| compound | symmetry | method | mixing energy relative to MgCd₃Zn₂S₆ and MgCd₃Zn₂Te₆ in the Cm structure [meV per atom] | hole effective mass (harmonic mean over directions) [m_0] |
|---|---|---|---|---|
| MgCd₃Zn₂Te₂S₄ | Cm, no. 8 | GGA-PBEsol | 24.66 | 0.322 |